optPBE-vdW run on V2Pd8As (#2) finished: density of states within about 0.4 eV of the Fermi level = 0.841 states/eV per atom
r2SCAN+D3(BJ) run on MgAl2TiO6 (#146), phosphorus on the oxygen site (site 1 of 2), sublattice concentration 1/24 finished: substitution energy = 9.1 eV
PET-OMat-S (machine-learned potential) run on FePd2SeS (Ima2) finished: bulk modulus = 116 GPa
r2SCAN run on PdAuIn (R-3m) finished: lattice constant a = 4.437 Å, lattice constant c = 20.56 Å, density = 11.89 g/cm³, mean distance to the nearest neighbour = 2.736 Å, shortest distance between two atoms = 2.667 Å